First-principles data

r2SCAN meta-GGA gives PtAl2 intermetallic (Fm-3m) (C1 (fluorite) structure, balanced biaxial tensile strain in (111), out-of-plane lattice spacing relaxed) a mean in-plane Cauchy stress at a biaxial strain of 0.8% of 1.62 GPa, a mean in-plane Cauchy stress at a biaxial strain of 2% of 3.96 GPa, a mean in-plane Cauchy stress at a biaxial strain of 4% of 8.01 GPa and a mean in-plane Cauchy stress at a biaxial strain of 6% of 11.7 GPa. GGA-PBEsol predicts that Ru (Fm-3m) ((110) equi-biaxial tensile straining with free Poisson relaxation perpendicular to the plane) has a mean in-plane Cauchy stress at a biaxial strain of 0.8% of 5.61 GPa and a mean in-plane Cauchy stress at a biaxial strain of 2% of 13.3 GPa.